formula  system  method  remark  ω_harm [cm-1]
α-cristobalite SiO2(101) with 4.9 single silanols per nm²  band of the Si-O stretch of OH bonded to Ru and Si (one mode per cell) at the reacting site before the step O-Ru(EtCp)* + N2H4 → O-Ru(NHNH2)* + EtCpH (earlier: Ru(EtCp)(dmpd) binds at O-H and loses dmpd as Hdmpd; dmpd = 2,4-dimethylpentadienyl), 1.6 nm² cell  rev-vdW-DF2  such values missed their lab check in r2SCAN+rVV10  830